{"compound": "gas-phase reaction As(SiMe3)3 → As(SiMe3)2 + SiMe3", "method": "PBE0-D3(BJ)", "As-Si distance to the leaving ligand in the reactant [Å]": 2.355, "total Wiberg-Mayer bond order to the leaving ligand": 0.94, "relaxed force constant of the bond that breaks [N/m]": 160, "Bader charge on the leaving ligand in the reactant [e]": 0.50, "electronic dissociation energy to unrelaxed fragments [kJ/mol]": 310}
{"compound": "gas-phase reaction As(SiH3)3 → As(SiH3)2 + SiH3", "method": "PBE0-D3(BJ)", "As-Si distance to the leaving ligand in the reactant [Å]": 2.356, "total Wiberg-Mayer bond order to the leaving ligand": 0.99, "relaxed force constant of the bond that breaks [N/m]": 164, "Bader charge on the leaving ligand in the reactant [e]": 0.43, "electronic dissociation energy to unrelaxed fragments [kJ/mol]": 290}